First-principles data

crystal & space group & case & theory & remark & result \\
\hline
trigonal Sn$_3$PtS$_8$ & P-3m1, No. 164 & - & PET-MAD-S 1.6+D3(BJ) (machine-learned potential) & - & bulk modulus 44 GPa \\
orthorhombic Mg$_2$AgF$_5$ & Cmcm, No. 63 & - & DFT (r2SCAN) & doubtful & hole mass (harmonic mean over directions) 4.116 m_e \\
tetragonal Sr$_6$AlGaO$_2$ & P4/mmm, No. 123 & P4/mmm order with 67% unlike pairs & BEEF-vdW & - & density of states within about 0.4 eV of the Fermi level 0.690 states/eV per atom; energy relative to the Fm-3m order -0.068 meV/atom \\
tetragonal strontium zirconate & - & - & optB88-vdW & - & calculated band gap 3.64 eV \\
hexagonal yttrium fluoride & P6$_3$/mmc, No. 194 & - & WC & - & calculated smallest direct gap 7.470 eV \\
tetragonal K$_2$ScH$_5$ & P4/mmm, No. 123 & - & DFT (r2SCAN) & - & volume 19.4 Å³ per atom \\
trigonal SnBi$_4$S$_7$ & P-3m1, No. 164 & - & M06-HF & - & calculated smallest direct gap 5.003 eV \\
tetragonal Ti$_4$MnMoNi$_2$ & P4/mmm, No. 123 & - & hybrid DFT (HSE06) & - & density of states within about 0.2 eV of the Fermi level 0.357 states/eV per atom \\
tetragonal MgPt$_5$Al$_4$ & P4/mmm, No. 123 & - & DFT (r2SCAN) & - & lowest optical phonon at the zone centre (negative if imaginary) 42.67 cm⁻¹ \\
tetragonal TaNi$_6$Cd & P4/mmm, No. 123 & -2% biaxial strain in the (001) plane & BEEF-vdW & - & density of states within about 0.2 eV of the Fermi level 0.807 states/eV per atom; energy relative to the unstrained cell 7.779 meV/atom; mean in-plane stress, positive in tension -4.928 GPa \\
tetragonal HfZrPd$_6$ & P4/mmm, No. 123 & - & PET-OMat-S (machine-learned potential) & - & lowest optical phonon at the zone centre (negative if imaginary) 57.12 cm⁻¹ \\
trigonal HfTi$_2$C$_2$ & P3m1, No. 156 & - & DFT (LDA) & - & density of states within about 0.2 eV of the Fermi level 0.395 states/eV per atom \\
monoclinic Co$_5$Fe$_2$ & C2/m, No. 12 & - & SevenNet-0 (machine-learned potential) & without LO-TO splitting & top optical phonon 211 cm⁻¹ \\
Mn4SnSe8 & R-3m & spins ferromagnetic & DFT-PBEsol & - & density of states within about 0.4 eV of the Fermi level 0.618 states/eV per atom; spin polarisation near the Fermi level -27.31 %; largest spin moment on one atom 3.333 μB \\
rhombohedral Ti$_4$MnSe$_8$ & R-3m, No. 166 & - & PET-OMat-S (machine-learned potential) & - & shear modulus (Hill average) 25.63 GPa; Young's modulus (Hill average) 63.72 GPa; elastic constant C11 98.58 GPa; elastic constant C12 21.63 GPa; elastic constant C13 23.29 GPa; elastic constant C33 52.82 GPa \\
CoNi2Li & P4/mmm & - & PET-OMat-S (machine-learned potential) & - & bulk modulus 96 GPa \\
orthorhombic CoGaAl$_2$ & Cmcm, No. 63 & -3% biaxial strain in the (010) plane, other dimensions held & r2SCAN+rVV10 & - & density of states within about 0.2 eV of the Fermi level 0.314 states/eV per atom; energy relative to the unstrained cell 22.39 meV/atom; mean in-plane stress, positive in tension -9.466 GPa \\
tetragonal Ta$_3$Nb$_2$Rh & P4/mmm, No. 123 & - & SevenNet-l3i5 (machine-learned potential) & - & shear modulus (Hill average) 38.27 GPa; Young's modulus (Hill average) 108.2 GPa; elastic constant C11 267.4 GPa; elastic constant C12 192.5 GPa; elastic constant C13 183.3 GPa; elastic constant C33 241.6 GPa \\
monoclinic hafnium germanate & Cm, No. 8 & - & DFT (r2SCAN) & doubtful: two programs disagree under PBEsol & energy of formation -2.72 eV per atom \\
rhombohedral In$_4$Al$_3$P$_5$As$_2$ & R3m, No. 160 & - & hybrid DFT (HSE06) & - & lattice constant a 4.079 Å; lattice constant c 70.08 Å; density 4.168 g/cm³; mean distance to the nearest neighbour 2.454 Å; shortest distance from As to its first shell of neighbours 2.442 Å; longest distance from As to its first shell of neighbours 2.639 Å \\
monoclinic Ca$_2$ZnNSb & P2$_1$/m, No. 11 & -1% biaxial strain in the (100) plane & DFT (r2SCAN) & - & volume 21.6 Å³ per atom \\
Y2V2CSi2 & C2/m & - & PET-OMat-S (machine-learned potential) & - & energy of formation -0.65 eV per atom \\
trigonal Nb$_4$Ge$_2$BC & P312, No. 149 & - & DFT (r2SCAN) & - & energy of formation -0.62 eV per atom \\
rhombohedral Pb$_4$ZnSe$_3$Te$_2$ & R-3m, No. 166 & - & hybrid DFT (HSE06) & - & volume 29.0 Å³ per atom \\
hexagonal titanium diboride & P6/mmm, No. 191 & on the lattice of CrB2 & r2SCAN+SOC & - & density of states within about 0.2 eV of the Fermi level 0.108 states/eV per atom \\
orthorhombic CrFeIr$_2$ & Pmmm, No. 47 & +3% biaxial strain in the (001) plane, other dimensions held & TM & doubtful & net moment 0.38 μB per atom \\
trigonal V$_2$PdAuS$_4$ & P312, No. 149 & - & hybrid DFT (HSE06) & - & calculated band gap 0.00 eV \\
orthorhombic bismuth tungstate & Aea2, No. 41 & +2% biaxial strain in the (100) plane & hybrid DFT (HSE06) & - & calculated smallest direct gap 3.753 eV; energy relative to the unstrained cell 3.834 meV/atom; mean in-plane stress, positive in tension 2.163 GPa \\
tetragonal VPd$_6$In & P4/mmm, No. 123 & at 10 GPa & hybrid DFT (HSE06) & - & density of states within about 0.2 eV of the Fermi level 0.258 states/eV per atom; spin polarisation near the Fermi level 37.14 %; largest spin moment on one atom 1.283 μB \\
trigonal LaIrSbO$_6$ & P-31m, No. 162 & - & DFT-PBEsol & - & density of states within about 0.4 eV of the Fermi level 0.349 states/eV per atom; spin polarisation near the Fermi level -31.90 %; largest spin moment on one atom 0.616 μB; energy relative to the P312 order 38.07 meV/atom \\
YMn2GeSi & I4mm & - & DFT-PBEsol & - & density of states within about 0.2 eV of the Fermi level 0.570 states/eV per atom; spin polarisation near the Fermi level -17.54 %; largest spin moment on one atom 1.889 μB; magnetocrystalline anisotropy (positive for an easy axis) 0.189 meV/atom; magnetocrystalline anisotropy per volume (positive for an easy axis) 1.946 MJ/m³; orbital moment of the most magnetic element 0.026 μB \\
monoclinic BaZrSn$_2$O$_7$ & C2, No. 5 & - & SevenNet-0 (machine-learned potential) & - & energy of formation -2.27 eV per atom \\